Computed values

## hydroxylated monoclinic HfO2(001), with 7.6 bridging OH per nm², surface Hf atom (bonded to 6 O, and to O of the adsorbate; 1.1 Å below the adsorbate-free surface's top heavy atom) beside adsorbed atomic O, coverage 0.95 per nm²
r²SCAN+rVV10 results
shortest bond length Hf-O: 2.05 Å
longest bond length Hf-O: 2.22 Å
bond length Hf-O (to the adsorbate): 2.07 Å